Within DFT (PBEsol), orthorhombic AuIn<sub>4</sub> (Ccce) is found to have a density of electronic states g(E) within roughly 0.2 eV on either side of the Fermi level of 0.380 states/eV per atom.

Within DFT (PBEsol), the (110) surface of CsCl-type RuSi (Pm-3m) (10.3 Å film) is found to have a density of electronic states g(E) within roughly 0.2 eV on either side of the Fermi level of 0.348 states/eV per atom.

Within DFT (r2SCAN), the (11-20) surface plane of trigonal HfZrVN<sub>3</sub> (P3m1) (4.7 Å thick film) (remark: doubtful) is found to have a density of electronic states g(E) within roughly 0.2 eV on either side of the Fermi level of 0.571 states/eV per atom.

Within DFT (PBEsol), the (10-10) surface plane of hcp hafnium (P6<sub>3</sub>/mmc) (8.2 Å thick film) is found to have a density of electronic states g(E) within roughly 0.2 eV on either side of the Fermi level of 1.285 states/eV per atom.

Within DFT (PBEsol), B2 ScAg (Pm-3m) is found to have a density of electronic states g(E) within roughly 0.2 eV on either side of the Fermi level of 0.836 states/eV per atom and a mean Fermi velocity ⟨v<sub>F</sub>⟩ of 4.427 10⁵ m/s.

Within DFT (PBE), the (110) surface of Ti2ZnSi (Pmmm) (9.0 Å film) is found to have a density of electronic states g(E) within roughly 0.2 eV on either side of the Fermi level of 1.063 states/eV per atom.

A two-dimensional (2D) nanosheet of monoclinic HfVSe<sub>4</sub> (C2/m) (1 monolayer) was studied in rev-vdW-DF2, where its density of electronic states g(E) within roughly 0.2 eV on either side of the Fermi level equals 0.458 states/eV per atom, its near-E<sub>F</sub> spin polarization equals 78.48 % and its maximum site-projected spin moment equals 1.199 μB.

The (010) surface plane of marcasite iron ditelluride (Pnnm) (15.4 Å thick film) was studied in DFT (PBE) (remark: doubtful), where its density of electronic states g(E) within roughly 0.2 eV on either side of the Fermi level equals 0.643 states/eV per atom.

Within DFT (LDA), the (110) surface plane of tetragonal InLiO (P4/mmm) (8.3 Å thick film) is found to have a density of electronic states g(E) within roughly 0.2 eV on either side of the Fermi level of 0.157 states/eV per atom.

Within DFT (PBEsol), the (110) surface plane of B2 IrAl (Pm-3m) (8.5 Å thick film) is found to have a density of electronic states g(E) within roughly 0.2 eV on either side of the Fermi level of 0.420 states/eV per atom.

Within DFT (r2SCAN), hexagonal tantalum disilicide is found to have a density of electronic states g(E) within roughly 0.2 eV on either side of the Fermi level of 0.316 states/eV per atom.

Within DFT (PBEsol), a slab model of the (111) surface of Pt (platinum) (~14 Å thick) is found to have a density of electronic states g(E) within roughly 0.2 eV on either side of the Fermi level of 1.870 states/eV per atom.

Within DFT (LDA), a slab model of the (110) surface of AgCuAl<sub>2</sub> (approx. thickness 8 Å, Ni instead of the outermost Ag) (remark: doubtful) is found to have a density of electronic states g(E) within roughly 0.2 eV on either side of the Fermi level of 0.374 states/eV per atom.

The (110) surface plane of tetragonal MnFeNi<sub>2</sub> (P4/mmm) (7.4 Å thick film) was studied in DFT (LDA), where its density of electronic states g(E) within roughly 0.2 eV on either side of the Fermi level equals 1.051 states/eV per atom, its near-E<sub>F</sub> spin polarization equals -37.86 % and its maximum site-projected spin moment equals 3.766 μB.

Within PBE+D3(BJ), the (101) surface plane of tetragonal CuO (copper(II) oxide) (P4<sub>2</sub>/mmc) (5.0 Å thick film) is found to have a density of electronic states g(E) within roughly 0.2 eV on either side of the Fermi level of 0.664 states/eV per atom.

The (100) surface plane of alpha-tungsten diphosphide (7.4 Å thick film) was studied in DFT (PBEsol), where its density of electronic states g(E) within roughly 0.2 eV on either side of the Fermi level equals 0.509 states/eV per atom.

orthorhombic W<sub>3</sub>Mo (Cmmm) was studied in DFT (PBE), where its density of electronic states g(E) within roughly 0.2 eV on either side of the Fermi level equals 0.484 states/eV per atom.

The (001) surface plane of tetragonal RuCu<sub>2</sub> (I4/mmm) (5.8 Å thick film) was studied in DFT (PBE), where its density of electronic states g(E) within roughly 0.2 eV on either side of the Fermi level equals 0.895 states/eV per atom.

Within DFT (PBE), the (10-10) surface plane of trigonal CuNiTe<sub>2</sub> (P-3m1) (14.3 Å thick film) is found to have a density of electronic states g(E) within roughly 0.2 eV on either side of the Fermi level of 0.635 states/eV per atom.

V2ZnAl (P4/mmm) was studied in DFT (PBE), where its density of electronic states g(E) within roughly 0.2 eV on either side of the Fermi level equals 0.719 states/eV per atom.

Within DFT (LDA), the (11-20) surface plane of trigonal TiWN (P3m1) (6.0 Å thick film) is found to have a density of electronic states g(E) within roughly 0.2 eV on either side of the Fermi level of 0.700 states/eV per atom.

Within DFT (r2SCAN), the (101) surface plane of tetragonal RuNiSi<sub>4</sub> (P4/mmm) (15.9 Å thick film) (remark: doubtful: the cells may differ in a second way, such as a distortion that only some of them made, so their differences needn't come from the stated change) is found to have a density of electronic states g(E) within roughly 0.2 eV on either side of the Fermi level of 0.281 states/eV per atom.

Within DFT (LDA), a two-dimensional (2D) nanosheet of monoclinic TaWSe<sub>4</sub> (C2/m) (N = 2 layers) is found to have a density of electronic states g(E) within roughly 0.2 eV on either side of the Fermi level of 0.548 states/eV per atom.

Within DFT (PBE), the (100) surface of TaWO4 (Cmmm) (10.5 Å film) (remark: doubtful) is found to have a density of electronic states g(E) within roughly 0.2 eV on either side of the Fermi level of 0.460 states/eV per atom.